Simulation summary

We ran PBEsol on HSE06 geometries on a Mn-on-Si substitution in disilicon dinitride oxide (space group Cmc2₁) (Q = -1, S = 2, ~C1) and found that its net spin on all the Mn atoms is 3.48 electrons, its net spin on all the N atoms is 0.28 electrons, its net spin on all the O atoms is 0.13 electrons and its net spin on all the Si atoms is 0.11 electrons.

When Mn on Ti's site in tetragonal SrTiO3 (space group I4/mcm) (charge -2, spin 5/2, about Ci symmetry) is calculated with r2SCAN on HSE06 geometries (remark: some of the distortion may be the host's own), the net spin on all the Mn atoms is 4.38 electrons, the net spin on all the O atoms is 0.29 electrons, the net spin on all the Sr atoms is 0.00 electrons and the net spin on all the Ti atoms is 0.34 electrons.